Computed values

- CaPtGe (Imm2), (100) surface, 6.5 Å film: HSE (remark: doubtful: it includes the strain energy of another functional's geometry) specific surface energy 1.12 J m⁻²
- Ca$_2$PdH$_4$ (I4/mmm, No. 139), (100) face, film thickness 3.5 Å: GGA-PBEsol specific surface energy 0.72 J m⁻²
- TaRhNiZn (I-4m2, No. 119), (100) face, film thickness 5.8 Å: PET-OMat-S (machine-learned potential) specific surface energy 2.11 J m⁻²
- ZnTe (P6$_3$mc, No. 186), (10-10) face, film thickness 11.1 Å: GGA-PBEsol specific surface energy 0.39 J m⁻² [experiment: ZnTe (F-43m): surface energy = 0.56 J/m² ((110) face, fracture energy, fracture experiments)]
- Au$_8$Ag$_3$Ga$_2$ (Cmmm, No. 65), (110) face, film thickness 13.9 Å: GGA-PBEsol specific surface energy 0.87 J m⁻²
- Cu$_2$SnSSe$_2$ (Cmc2$_1$, No. 36), (110) face, film thickness 5.9 Å: GGA-PBEsol specific surface energy 0.35 J m⁻²
- RhPtGe (F-43m, No. 216), (110) face, film thickness 10.1 Å: r²SCAN+SOC specific surface energy 1.69 J m⁻²
- Ca$_2$LaIr (Pnma, No. 62), (010) face, film thickness 9.6 Å: GGA-PBEsol specific surface energy 0.62 J m⁻²
- KPF6 (R-3), (11-20) surface, 7.3 Å film: vdW-DF-cx (remark: doubtful: it includes the strain energy of another functional's geometry) specific surface energy 0.30 J m⁻²
- Zr$_2$SbP (P6$_3$/mmc, No. 194), (11-20) face, film thickness 3.8 Å: HSE (remark: doubtful: it includes the strain energy of another functional's geometry) specific surface energy 1.22 J m⁻²
- SnHgS$_2$ (P-3m1, No. 164), (10-10) face, film thickness 12.6 Å: r²SCAN+D3(BJ)-ATM specific surface energy 0.39 J m⁻²
- Na$_2$ThAs$_2$ (P-3m1, No. 164), (10-11) face, film thickness 17.2 Å: GGA-PBEsol specific surface energy 1.41 J m⁻²
- Hf$_4$SbAsP$_2$ (P-6m2, No. 187), (11-20) face, film thickness 7.4 Å: rev-vdW-DF2 (remark: doubtful: it includes the strain energy of another functional's geometry) specific surface energy 1.85 J m⁻²
- Cd4HgO5 (I4/m), (001) surface, 4.7 Å film: N12 (remark: doubtful: it includes the strain energy of another functional's geometry) specific surface energy 0.55 J m⁻²
- Nb4VSn2 (R-3m), (10-11) surface, 8.0 Å film: DFT-LDA (remark: doubtful: it includes the strain energy of another functional's geometry) specific surface energy 2.56 J m⁻²
- SrRh2SiAs (I4mm), (100) surface, 4.1 Å film: r²SCAN+D3(BJ) specific surface energy 1.57 J m⁻²
- A15 Fe, (001) face, film thickness 7.2 Å: CHGNet 0.3.0 (machine-learned potential) specific surface energy 1.62 J m⁻² [experiment: Fe (phase not stated): mean surface energy = 1.95 J/m² (solid-vapor surface)]
- Cd$_5$S$_3$Se$_2$ (Immm, No. 71), (100) face, film thickness 7.7 Å: r²SCAN specific surface energy 0.63 J m⁻²
- CaMgF$_4$ (C2/c, No. 15), (001) face, film thickness 7.8 Å: HSE specific surface energy 0.62 J m⁻²
- W$_2$MoCo$_3$ (Pmm2, No. 25), (110) face, film thickness 8.5 Å: HSE (remark: doubtful: it includes the strain energy of another functional's geometry) specific surface energy 2.82 J m⁻²
- SrPdAuSi$_2$ (I-4m2, No. 119), (100) face, film thickness 4.3 Å: GAM (remark: doubtful: it includes the strain energy of another functional's geometry) specific surface energy 0.76 J m⁻²
- ScZrP$_2$ (R-3m, No. 166), (11-20) face, film thickness 5.5 Å: HSE (remark: doubtful: it includes the strain energy of another functional's geometry) specific surface energy 1.72 J m⁻²
- SrNiCuSi (R3m, No. 160), (11-20) face, film thickness 8.1 Å: DFT-LDA (remark: doubtful: it includes the strain energy of another functional's geometry) specific surface energy 1.60 J m⁻²
- LiCe2O3H (Immm), (100) surface, 8.6 Å film: SevenNet-0 (machine-learned potential) specific surface energy 1.00 J m⁻²